Calculated properties

* gaseous VCl3I, name: trichloroiodovanadium: binary-encounter-Bethe (BEB) theory on G0W0 levels//ωB97X-D3(BJ) (remark: not checked against measurements) total electron impact ionisation cross-section at 10 eV 0.0217 Å², total electron impact ionisation cross-section at 12 eV 0.661 Å², total electron impact ionisation cross-section at 15 eV 3.31 Å², total electron impact ionisation cross-section at 20 eV 7.93 Å², total electron impact ionisation cross-section at 30 eV 13.7 Å², total electron impact ionisation cross-section at 50 eV 17.9 Å²
* gaseous MoEtCl3, name: trichloro(ethyl)molybdenum: binary-encounter-Bethe (BEB) theory on G0W0 levels//ωB97X-D3(BJ) (remark: not checked against measurements) total electron impact ionisation cross-section at 10 eV 0.171 Å², total electron impact ionisation cross-section at 12 eV 0.613 Å², total electron impact ionisation cross-section at 15 eV 3.26 Å², total electron impact ionisation cross-section at 20 eV 8.52 Å², total electron impact ionisation cross-section at 30 eV 15.4 Å², total electron impact ionisation cross-section at 50 eV 20.6 Å²
* gaseous InMe3(thf), name: trimethyl(tetrahydrofuran)indium: binary-encounter-Bethe (BEB) theory on G0W0 levels//ωB97X-D3(BJ) (remark: not checked against measurements) total electron impact ionisation cross-section at 10 eV 0.491 Å², total electron impact ionisation cross-section at 12 eV 1.33 Å², total electron impact ionisation cross-section at 15 eV 4.16 Å², total electron impact ionisation cross-section at 20 eV 10.0 Å², total electron impact ionisation cross-section at 30 eV 18.7 Å², total electron impact ionisation cross-section at 50 eV 25.9 Å²
* gaseous Ga(vinyl), name: vinylgallium: binary-encounter-Bethe (BEB) theory on G0W0 levels//ωB97X-D3(BJ) (remark: not checked against measurements) total electron impact ionisation cross-section at 10 eV 0.440 Å², total electron impact ionisation cross-section at 12 eV 1.13 Å², total electron impact ionisation cross-section at 15 eV 2.34 Å², total electron impact ionisation cross-section at 20 eV 4.31 Å², total electron impact ionisation cross-section at 30 eV 6.85 Å², total electron impact ionisation cross-section at 50 eV 8.71 Å²
* gaseous Ni(CO)3, name: tricarbonylnickel: binary-encounter-Bethe (BEB) theory on Hartree-Fock orbitals with an ωB97M-V threshold (remark: not checked against measurements; its ionization threshold is unsure) total electron impact ionisation cross-section at 10 eV 0.0980 Å², total electron impact ionisation cross-section at 12 eV 0.365 Å², total electron impact ionisation cross-section at 15 eV 0.864 Å²
* gaseous GeCl2(NMe2), name: dichloro(dimethylamido)germanium: binary-encounter-Bethe (BEB) theory on G0W0 levels//ωB97X-D3(BJ) (remark: not checked against measurements) total electron impact ionisation cross-section at 10 eV 0.200 Å², total electron impact ionisation cross-section at 12 eV 0.773 Å², total electron impact ionisation cross-section at 15 eV 2.99 Å², total electron impact ionisation cross-section at 20 eV 7.34 Å², total electron impact ionisation cross-section at 30 eV 13.4 Å², total electron impact ionisation cross-section at 50 eV 18.0 Å²
* gaseous BF(NH2)2, name: diaminofluoroborane: binary-encounter-Bethe (BEB) theory on G0W0 levels//ωB97X-D3(BJ) (remark: not checked against measurements) total electron impact ionisation cross-section at 10 eV 0.00620 Å², total electron impact ionisation cross-section at 12 eV 0.258 Å², total electron impact ionisation cross-section at 15 eV 0.834 Å², total electron impact ionisation cross-section at 20 eV 2.25 Å², total electron impact ionisation cross-section at 30 eV 4.79 Å², total electron impact ionisation cross-section at 50 eV 7.25 Å²
* gaseous Ir(OAc)2, name: bis(acetato)iridium: binary-encounter-Bethe (BEB) theory on G0W0 levels//ωB97X-D3(BJ) (remark: not checked against measurements) total electron impact ionisation cross-section at 10 eV 0.581 Å², total electron impact ionisation cross-section at 12 eV 1.52 Å², total electron impact ionisation cross-section at 15 eV 3.61 Å², total electron impact ionisation cross-section at 20 eV 8.11 Å², total electron impact ionisation cross-section at 30 eV 15.0 Å², total electron impact ionisation cross-section at 50 eV 21.0 Å²